Computed values

With PBEsol, we obtain for monoclinic NbSn₃S₆Se₂ [Cm, #8] a mass density of 4.679 g/cm³, an average nearest-neighbour interatomic distance of 2.515 Å, a unit-cell edge length a of 12.64 Å, a lattice parameter b of 7.506 Å, a unit-cell edge length c of 7.293 Å and a lattice angle β of the conventional cell of 124.9 deg.
With SCAN, we obtain for hexagonal NiAl₇ [P-6m2, #187] a density of states within about 0.2 eV of the Fermi energy of 0.380 states/eV per atom.
In the lab, Mn3ZnN (Pm-3m) shows an ordered moment of 0.617 μB (cubic, for Mn, 4.2 K, Mn I site). With PBE, we obtain for cubic Mn₃ZnN [Pm-3m, #221] (remark: not the ground state) a density of states within about 0.2 eV of the Fermi energy of 0.830 states/eV per atom, a DOS spin polarization near EF of -21.75 % and a largest atomic spin magnetic moment of 1.422 μ_B.
With PBEsol, we obtain for tetragonal Ta₂Si [I4/mcm, #140] (+1.5% biaxial strain in the (001) plane) a strain component in the direction normal to (001) of -1.154 %.
Calculations on Ge3N4 [I-43d] with SevenNet-l3i5 (machine-learned potential) yield a mean atomic volume of 12 Å3/atom.
Calculations on monoclinic Hg₄S₃Te [Cm, #8] with revPBE yield a mean atomic volume of 30 Å3/atom.
Calculations on rhombohedral InAlO₃ [R-3c, #167] with LDA yield a calculated minimum direct band gap of 1.891 eV.
Calculations on Zn2VGe2 [Imm2] with PBEsol yield a mean atomic volume of 17 Å3/atom.
Calculations on monoclinic Pd₃Ni₃GeSi₂ [Pm, #6] (-1.5% uniaxial strain along [100]) with PBEsol yield a density of states within about 0.2 eV of the Fermi energy of 0.249 states/eV per atom, an elastic strain energy of 1.040 meV/atom and a σ_uniaxial (tensile > 0) of -1.863 GPa.
Calculations on monoclinic Pb₂P₂O₇ [P2₁/c, #14] (+1.5% biaxial strain in the (001) plane) with HSE06@PBE yield a calculated minimum direct band gap of 5.251 eV.
With PBEsol, we obtain for cubic TiBi [Fm-3m, #225] (remark: without LO-TO splitting) an ω_max(Γ) of 216 cm^-1.
With CHGNet 0.3.0 (machine-learned potential), we obtain for a 2D slab of GaS (-1.5% biaxial strain in its plane) an elastic strain energy of 2.696 meV/atom and an avg. in-plane σ2D (tension > 0) of -1.140 N/m.
With PBE, we obtain for trigonal TiHfCN [P3m1, #156] a mean atomic volume of 11 Å3/atom.
Experimentally, NaI (rock salt, Fm-3m) at ambient pressure has a band gap of 5.9 eV (mostly low-temperature values). Calculations on NaI [Fm-3m] (at 4 GPa) with PBE yield a calculated minimum direct band gap of 4.324 eV.
With PBEsol, we obtain for rhombohedral In₃GaP₄ [R3m, #160] a mean atomic volume of 24 Å3/atom.
Calculations on a 2D slab of InS with PBEsol yield an E_vac − E_VBM of 6.4 eV.